DFT results

## R-3m PdCoO2(0001) on I4/mmm Mn2Au(110)
r2SCAN+rVV10 results
work of separation W<sub>sep</sub>: 4.88 J m⁻²
smallest cross-interface atomic separation: 2.60 Å
contact potential difference Φ(film) − Φ(substrate): -0.0479 eV

## cubic SrZrO<sub>3</sub>(100)/orthorhombic Sr<sub>3</sub>Sn<sub>2</sub>O<sub>7</sub>(100)
r2SCAN+rVV10 results
work of separation W<sub>sep</sub>: 2.83 J m⁻²
smallest cross-interface atomic separation: 2.09 Å
interface dipole: 1.05 eV

## R-3 ZnSnF6(11-20) on Amm2 BaTiO3(100), fit 2
r2SCAN+rVV10 results
work of separation W<sub>sep</sub>: 0.800 J m⁻²
smallest cross-interface atomic separation: 1.83 Å
interface dipole: 1.17 eV

## trigonal CaO<sub>2</sub>H<sub>2</sub>(0001)/hexagonal MoTe<sub>2</sub>(0001)
r2SCAN+rVV10 results
work of separation W<sub>sep</sub>: 0.280 J m⁻²
smallest cross-interface atomic separation: 3.06 Å
interface dipole: -0.521 eV

## Pm-3m HoMg(111) on Fm-3m Au(111)
r2SCAN+rVV10 results
work of separation W<sub>sep</sub>: 3.91 J m⁻²
smallest cross-interface atomic separation: 2.67 Å
contact potential difference Φ(film) − Φ(substrate): -2.46 eV

## cubic YIr<sub>2</sub>(110)/fcc Cu(100), coincidence cell 4
r2SCAN+rVV10 results
work of separation W<sub>sep</sub>: 3.70 J m⁻²
smallest cross-interface atomic separation: 2.42 Å
contact potential difference Φ(film) − Φ(substrate): 0.0842 eV

## cubic NbO(100)/D0a Cu<sub>3</sub>Al(021)
r2SCAN+rVV10 results
work of separation W<sub>sep</sub>: 3.29 J m⁻²
smallest cross-interface atomic separation: 2.50 Å
contact potential difference Φ(film) − Φ(substrate): -1.70 eV

## trigonal Ag<sub>2</sub>BaS<sub>2</sub>(0001)/orthorhombic GeS(100)
r2SCAN+rVV10 results
work of separation W<sub>sep</sub>: 0.644 J m⁻²
smallest cross-interface atomic separation: 2.64 Å
interface dipole: 0.328 eV

## face-centered cubic Au(110)/tetragonal Zr<sub>3</sub>Te(110)
r2SCAN+rVV10 results
work of separation W<sub>sep</sub>: 4.38 J m⁻²
smallest cross-interface atomic separation: 2.73 Å
contact potential difference Φ(film) − Φ(substrate): 1.52 eV

## hexagonal Mg(0001)/monoclinic NbTe<sub>2</sub>(20-1)
r2SCAN+rVV10 results
work of separation W<sub>sep</sub>: 0.701 J m⁻²
smallest cross-interface atomic separation: 2.93 Å
contact potential difference Φ(film) − Φ(substrate): -1.19 eV

## tetragonal Ta<sub>2</sub>B(001)/orthorhombic Sb<sub>2</sub>Se<sub>3</sub>(100)
r2SCAN+rVV10 results
remark: this method failed a lab check: work of separation
work of separation W<sub>sep</sub>: 2.47 J m⁻²

## tetragonal CoGa<sub>3</sub>(001)/hexagonal YCuO<sub>2</sub>(11-22)
r2SCAN+rVV10 results
remark: this method failed a lab check: work of separation
work of separation W<sub>sep</sub>: 1.92 J m⁻²

## 3C-Ag(100)/tetragonal Cu<sub>2</sub>ZnGeSe<sub>4</sub>(001)
r2SCAN+rVV10 results
remark: this method failed a lab check: work of separation
work of separation W<sub>sep</sub>: 1.03 J m⁻²

## Pm-3m SrZrO3(110) on Pbcn MgTe2O5(001)
r2SCAN+rVV10 results
work of separation W<sub>sep</sub>: 0.776 J m⁻²
smallest cross-interface atomic separation: 2.08 Å
interface dipole: -0.0589 eV

## cubic TiC(100)/cubic CdS(110)
r2SCAN+rVV10 results
remark: this method failed a lab check: work of separation
work of separation W<sub>sep</sub>: 0.633 J m⁻²

## monoclinic La<sub>2</sub>SiO<sub>5</sub>(10-1)/monoclinic Lu<sub>2</sub>SiO<sub>5</sub>(11-1)
r2SCAN+rVV10 results
work of separation W<sub>sep</sub>: 1.61 J m⁻²
smallest cross-interface atomic separation: 2.21 Å
interface dipole: -0.222 eV

## cubic TiN(100)/trigonal La<sub>2</sub>O<sub>2</sub>Se(0001)
r2SCAN+rVV10 results
remark: this method failed a lab check: work of separation
work of separation W<sub>sep</sub>: 1.17 J m⁻²

## zinc-blende BN(100)/cubic BaZrO<sub>3</sub>(100)
r2SCAN+rVV10 results
work of separation W<sub>sep</sub>: 2.63 J m⁻²
smallest cross-interface atomic separation: 1.38 Å
interface dipole: 1.91 eV

## hexagonal ZrB<sub>2</sub>(0001)/tetragonal Nb<sub>4</sub>O<sub>5</sub>(100)
r2SCAN+rVV10 results
work of separation W<sub>sep</sub>: 4.49 J m⁻²
smallest cross-interface atomic separation: 2.16 Å
contact potential difference Φ(film) − Φ(substrate): 1.86 eV

## cubic RbBr(110)/tetragonal CuInSe<sub>2</sub>(110)
r2SCAN+rVV10 results
work of separation W<sub>sep</sub>: 0.347 J m⁻²
smallest cross-interface atomic separation: 2.73 Å
interface dipole: -1.78 eV

## Pnnm CaBr2(010) on I41/amd HfSiO4(101)
r2SCAN+rVV10 results
work of separation W<sub>sep</sub>: 1.22 J m⁻²
smallest cross-interface atomic separation: 2.35 Å
interface dipole: 2.67 eV

## cubic Laves phase PrMg<sub>2</sub>(111)/cubic LaZn(111)
r2SCAN+rVV10 results
work of separation W<sub>sep</sub>: 1.89 J m⁻²
smallest cross-interface atomic separation: 2.76 Å
contact potential difference Φ(film) − Φ(substrate): -0.191 eV

## cubic ZrN(100)/face-centered cubic Rh(111)
r2SCAN+rVV10 results
work of separation W<sub>sep</sub>: 3.57 J m⁻²
smallest cross-interface atomic separation: 2.62 Å
contact potential difference Φ(film) − Φ(substrate): -3.05 eV

## cubic CuBr(111)B/rhombohedral Al<sub>2</sub>O<sub>3</sub>(0001), coincidence cell 2
r2SCAN+rVV10 results
work of separation W<sub>sep</sub>: 0.680 J m⁻²
smallest cross-interface atomic separation: 1.96 Å
interface dipole: 0.484 eV